Computed values

Task: estimate the PBE+D3 result for a neutral S interstitial in ordered ZnS$_{0.5}$Se$_{0.5}$ in #160 (pure-element reservoirs, 28-atom supercell) (remark: doubtful: it includes the strain energy of another functional's geometry).
Answer: energy of formation 1.97 eV